Calculated properties

O_i in amorphous InGaZnO₄ generated with a cooling rate of 270 K/ps, at a site where it rests at charge 0 as a peroxide ion, with O bonded to Ga at 2.05 Å, and O bonded to Zn at 1.98 Å, In at 2.28 Å, In at 2.29 Å
functional: DD-PBE0
remark: a learned potential made the glass; not checked against measurements, and a related check on crystals missed; a single hole may be bound too weakly; one site in one model; includes a lasting rearrangement of the glass; a lower form of another sort isn't counted
transition level below conduction band (0/-1): 1.29 eV
transition level below conduction band (-1/-2): 1.99 eV
transition level above valence band (0/-1): 2.21 eV
transition level above valence band (-1/-2): 1.51 eV

a-In-Zn-O (In:Zn = 5:1) containing an H_i defect, realization no. 4 of the 174-atom cell
functional: HISS
remark: a learned potential made the glass; not checked against measurements
transition level below conduction band (+1/-1, between each charge's most stable site, counting only the hydride at -1): -1.02 eV

N on O's site in amorphous In-Ga oxide (In:Ga = 3:1), at an O site originally bonded to Ga at 1.81 Å, Ga at 1.99 Å, In at 2.10 Å
functional: HISS
remark: a learned potential made the glass; not checked against measurements, and a related check on crystals missed; a single hole may be bound too weakly; one site in one model
transition level below conduction band (+1/0): 0.43 eV
transition level above valence band (+1/0): 2.79 eV

interstitial O in amorphous In-Ga-Zn oxide (In:Ga:Zn = 5:1:3), at a site where it rests at charge 0 as a peroxide ion, with O bonded to Zn at 1.97 Å, In at 2.35 Å, and O bonded to In at 2.11 Å, In at 2.16 Å
functional: HISS
remark: a learned potential made the glass; not checked against measurements, and a related check on crystals missed; one site in one model
transition level below conduction band (0/-2): 0.89 eV
transition level above valence band (0/-2): 2.05 eV

self-trapped holes (a peroxide at charge +2) in amorphous In2O3, on atoms within a few Å of an O site at the top of the valence band, originally bonded to In at 2.06 Å, In at 2.15 Å, In at 2.17 Å
functional: DD-PBE0
remark: a learned potential made the glass; not checked against measurements, and a related check on crystals missed; a single hole may be bound too weakly; one site in one model
transition level below conduction band (+2/+1): 0.87 eV
transition level below conduction band (+1/0): 1.50 eV
transition level above valence band (+2/+1): 1.68 eV
transition level above valence band (+1/0): 1.05 eV

F_O defect in a-In-Ga-O (In/Ga = 1/1), O site, d(In–O) = 2.05, 2.06, 2.09 Å in the defect-free cell
functional: HSE06 (relaxed in HSE06)
remark: a learned potential made the glass; not checked against measurements; one site in one model; the ion has left its site, so it's more like an interstitial near a neutral vacancy
transition level below conduction band (+1/-1): -0.53 eV

a-Ga-Zn-O (Ga:Zn = 1:1) containing an H_i defect, realization no. 4 of the 162-atom cell
functional: HSE06 (relaxed in HSE06)
remark: a learned potential made the glass; not checked against measurements; the RPA puts such levels lower in energy
transition level below conduction band (+1/-1, between each charge's most stable site, counting only the hydride at -1): -0.24 eV
transition level below conduction band (+1/-1, between each charge's most stable site): -0.23 eV

N on O's site in amorphous Ga-Zn oxide (Ga:Zn = 1:5), at an O site originally bonded to Ga at 1.82 Å, Zn at 1.96 Å, Zn at 2.02 Å, Zn at 2.38 Å
functional: DD-PBE0
remark: a learned potential made the glass; not checked against measurements, and a related check on crystals missed; a single hole may be bound too weakly; one site in one model
transition level below conduction band (+1/0): 1.82 eV
transition level below conduction band (0/-1): 1.45 eV
transition level above valence band (+1/0): 1.72 eV
transition level above valence band (0/-1): 2.09 eV

interstitial H in amorphous In-Ga-Zn oxide (In:Ga:Zn = 4:1:1), mean over samples
functional: HISS
remark: a learned potential made the glass; not checked against measurements; some of its traps are shallow in r2SCAN, and may ionise in a larger cell
transition level below conduction band (+1/-1, between each charge's most stable site): -0.53 eV

N on O's site in amorphous Ga-Zn oxide (Ga:Zn = 1:2), at an O site originally bonded to Ga at 1.86 Å, Ga at 1.87 Å, Zn at 2.00 Å
functional: DFT-r2SCAN
remark: a learned potential made the glass; not checked against measurements, and a related check on crystals missed; the RPA puts such levels lower in energy; one site in one model
transition level below conduction band (+1/-1): 0.98 eV

single N-for-O substitution in an amorphous oxide with cation composition In:Ga:Zn = 5:1:6, threefold O site in the pristine host, with Ga at 1.83 Å, Zn at 1.90 Å and In at 2.20 Å
functional: DFT-HSE06
remark: a learned potential made the glass; not checked against measurements, and a related check on crystals missed; the RPA puts such levels lower in energy; one site in one model
transition level below conduction band (+1/-1): -0.01 eV

interstitial O in amorphous Ga2O3, at a site where it rests at charge 0 as a peroxide ion, with O bonded to Ga at 1.88 Å, Ga at 2.08 Å, and O bonded to Ga at 1.88 Å, Ga at 2.01 Å
functional: DFT-HSE06
remark: a learned potential made the glass; not checked against measurements, and a related check on crystals missed; a single hole may be bound too weakly; one site in one model; a lower form of another sort isn't counted
transition level below conduction band (0/-1): 1.48 eV
transition level below conduction band (-1/-2): 2.35 eV
transition level above valence band (0/-1): 2.20 eV
transition level above valence band (-1/-2): 1.32 eV